DFT results

ScGaZnO4 (space group R3m), on the lattice of InGaZnO4
functional: r2SCAN meta-GGA
calculated electronic band gap: 2.81 eV

Cs2SrF4 (space group I4/mmm), +1% biaxial strain in the (001) plane
functional: HISS+SOC
calculated electronic band gap: 8.55 eV

ZnGa2SnN4 (space group I-4)
functional: r2SCAN meta-GGA
calculated electronic band gap: 1.13 eV

LaScNi2Sn2 (space group P-3m1)
functional: HSE06 hybrid DFT
calculated electronic band gap: 0.00 eV

BaTiF6 (space group R-3m), +2.4% uniaxial strain along [11-20], other dimensions held
functional: B3PW91
calculated electronic band gap: 6.86 eV

KZnP (space group P6_3/mmc)
functional: r2SCANh
calculated electronic band gap: 1.86 eV

KNa4CuO2Se (space group P4/mmm)
functional: evGW0@r2SCAN
calculated electronic band gap: 3.55 eV

zinc-blende Si0.5Ge0.5, +1% uniaxial strain along [110], other dimensions held
functional: HSEsol
calculated electronic band gap: 0.99 eV
measured: Si0.5Ge0.5 (alloy, amorphous): optical gap = 1.45 eV (film, hydrogenated a-Si,Ge:H, about 50 at.% Ge, glow discharge, Tauc plot)

Pb8Si7C (space group R3m)
functional: optPBE-vdW
calculated electronic band gap: 0.00 eV

ordered Cd0.75Hg0.25S0.5Te0.5 (space group P3m1), at 6 GPa
functional: DFT-LDA
calculated electronic band gap: 0.00 eV

In4BiSb3 (space group I4mm)
functional: rVV10
calculated electronic band gap: 0.00 eV

beta-Al2TiO5 (space group Cmcm), -0.75% biaxial strain in the (100) plane
functional: HSE06 hybrid DFT
calculated electronic band gap: 4.72 eV

double perovskite Sr2AlNbO6
functional: M08-HX
calculated electronic band gap: 7.65 eV

CaO3 (space group Aea2)
functional: DFT (PBEsol)
calculated electronic band gap: 2.36 eV

Li2NbAsO6 (space group R-3)
functional: r2SCANh
calculated electronic band gap: 4.05 eV

Cu2SiCl6 (space group R3)
functional: HSE06+D3(BJ)
calculated electronic band gap: 3.43 eV

Zn4NiAu (space group P4/mmm)
functional: r2SCAN-L
calculated electronic band gap: 0.00 eV

Cs3K2AuSb2 (space group R-3m)
functional: HSE06 hybrid DFT
calculated electronic band gap: 1.64 eV

ordered Sr0.75Ca0.25O (space group Pm-3m), -1% uniaxial strain along [001]
functional: WC
calculated electronic band gap: 3.17 eV

Ba3SrNb2O9 (space group P-3m1), +3% uniaxial strain along [11-20], other dimensions held
functional: HSE06 hybrid DFT
calculated electronic band gap: 4.33 eV

CuTeF6 (space group Fm-3m)
functional: HSEsol
calculated electronic band gap: 0.00 eV

Ba2In3Sn (space group Cm), on the lattice of Sr2In3Sn
functional: r2SCAN+SOC
calculated electronic band gap: 0.00 eV

AgGaO2 (space group I-42d), -1.2% uniaxial strain along [110]
functional: HSE06 hybrid DFT
calculated electronic band gap: 1.61 eV
measured: unstrained AgGaO2 (α, delafossite, R-3m): band gap = 2.38 eV

ordered In0.5Ga0.5P0.75Sb0.25 (space group R3m)
functional: r2SCAN+D3(BJ)
calculated electronic band gap: 0.00 eV